DFT results

Mn2MgO8 in P-3m1 by r²SCAN+rVV10 → electron effective mass 2.85 m0
B5N4P(100) surface in I-4, 12.1 Å thick by DFT (r2SCAN) → calculated band gap 0.87 eV